Computed values

Formula	Case	Theory	Remark	Defect-induced initial-state Si 2p binding-energy shift averaged over 3 atoms 4.1 Å from the defect center [eV]
SiO₂ on (111) silicon	interstitial H (charge +1; 2.6 Å into the Si from the interface; nearest its centre are H at 0.0 Å, Si at 1.6 Å and Si at 1.6 Å) in a stack	PBEsol on HSE06 geometries	atoms' shifts narrowly missed their lab check; one small model of the interface	0.34